an isolated pair of neutral Li and Ca atoms, lowest electronic state found, relative to the separate atoms by scalar-relativistic PBE0 (remark: not checked against measurements) → E_int at R = 0.7 Å 79.81 eV, E_int at R = 0.8 Å 54.71 eV, E_int at R = 0.9 Å 37.43 eV, E_int at R = 1 Å 25.53 eV, E_int at R = 1.1 Å 17.54 eV, E_int at R = 1.2 Å 12.28 eV